## TaTiO4 (P21/c)
r2SCAN results
mean density of states in a window of roughly ±0.4 eV centred on E_F: 0.222 states/eV per atom
degree of spin polarisation around E_F: 79.72 %
max. atomic spin moment m_s: 0.694 μB

## Bi2AlZr3Hf3 (P-62m), neutral zirconium on the bismuth site, simulation box of 27 atoms
r2SCAN results
average nearest-neighbor outward relaxation at the defect site: -0.037 angstrom
largest atomic shift in the host crystal: 0.141 angstrom

## Mn3Sb2 (R-3m), (10-11) facet, t_film = 4.5 Å
PBEsol results
remark: doubtful
calculated bandgap energy: 0.00 eV

## BaCaCu2Si2 (P-3m1), (11-20) surface, 4.1 Å film
HSE06 results
mean density of states in a window of roughly ±0.2 eV centred on E_F: 0.479 states/eV per atom

## pyroxene-type GaBiO3
DSH results
calculated widest gap in the density of states around E_F: 3.845 eV
calculated E_LUMO − E_HOMO: 3.845 eV

## GaIn5Se3S3 (P3m1), lead substituting for gallium, substitution level 1/4
LDA results
remark: doubtful: it includes the strain energy of another functional's geometry
energy of substitution: 1.41 eV

## Sb2Te3 (P-3m1), sheet, 1 layer
r²SCAN+D4 results
remark: doubtful: it includes the strain energy of another functional's geometry
formation energy from the elements: -0.08 eV atom⁻¹

## YFeF6 (C2/m), (100) surface, 10.5 Å film
HSE06 results
CBM depth below vacuum: 6.71 eV

## Ir2Si (Pnma), (010) facet, t_film = 4.0 Å
r2SCAN results
work function φ: 5.16 eV

## Ga2In3N5 (I-4m2), phosphorus substituting for nitrogen (next to 4 Ga), substitution level 1/25
PBEsol results
energy of substitution: 1.12 eV

## ZnMgSr2 (Fm-3m)
r2SCAN results
formation energy from the elements: -0.06 eV atom⁻¹

## SnSrLi2Se4 (I-42m), (100) facet, t_film = 10.5 Å
r²SCAN+SOC results
valence band maximum below the vacuum level: 6.42 eV

## Cd3PbS4 (Pm), neutral interstitial oxygen atom, 32-atom cell, chemical potentials of the pure elements
SevenNet-0+D3(BJ) (machine-learned potential) results
formation enthalpy: -0.52 eV

## Pd20Te7 (R-3)
PBEsol results
formation energy from the elements: -0.30 eV atom⁻¹

## Rb2CdGe (Cmcm), Si substituting for Ge, 1 in 8
HSE06 results
calculated widest gap in the density of states around E_F: 0.552 eV
calculated E_LUMO − E_HOMO: 0.552 eV

## Zr6PdTe2 (P31m), neutral Pd-on-Zr antisite (12-fold site), 27-atom cell, from the pure elements
MACE-MPA-0 (machine-learned potential) results
formation enthalpy: 0.07 eV